CaHgSn (101̄0) in P6₃mc, 4.2 Å film by r²SCAN => surface energy γ 0.83 J/m^2
Y₃AlSe₂ (001) in Immm, 19.0 Å film by HSE12s => near-Fermi-level density of states (DOS, window half-width ≈ 0.2 eV) 0.205 states/eV per atom
Ba₂BiSbO₆ (010) in C2/m, 6.0 Å film by LDA => EA 2.87 eV
ZrSHBr, neutral S-on-Br antisite in a sheet, 48-atom cell by r2SCAN+rVV10 => net spin magnetic moment per cell 1 Bohr magnetons, largest single-site spin moment (m_max) 0.063 Bohr magnetons
MgLa₂P₂ in P4/mbm by r²SCAN => average volume per atom 24.4 A^3/atom
TiTaC in R3m, neutral Ti on the Ta site (Ti_Ta) (site 1 of 2), 24-atom cell, from the pure elements by PBEsol => energy of formation -0.30 eV
NiAg₂Al₄ in I4mm, neutral Ni on the Ag site (Ni_Ag) (site 2 of 2), 35-atom cell, from the pure elements by MACE-MPA-0 (machine-learned potential) => energy of formation -0.61 eV
Nb₈Ni in I4/mmm by PET-OMat-S (machine-learned potential) => stiffness matrix element C44 30.85 GPa, highest Γ-point phonon frequency of the simulation cell 219.6 cm⁻¹, Hill-averaged Poisson ratio 0.400, isotropic aggregate V_P 5.225 km s⁻¹, v_t (polycrystal) 2.137 km s⁻¹, θ_D from elastic constants 277.1 K